DFT-r2SCAN gives Na2Zn2S3 (space group P21/c) a formation enthalpy of -1.08 eV/atom.
r2SCAN+rVV10 gives monoclinic In31MoTe16S32 (space group Cm) (remark: the magnetic order is undecided) a total magnetic moment per atom of 0.04 μ_B/atom.
DFT-r2SCAN gives monoclinic Cu2CdSiTe2S2 (space group C2) a mean atomic volume of 23.2 Å³/atom.
DFT-r2SCAN predicts that CuRuO4 (space group P21/c) has a mean atomic volume of 10.1 Å³/atom.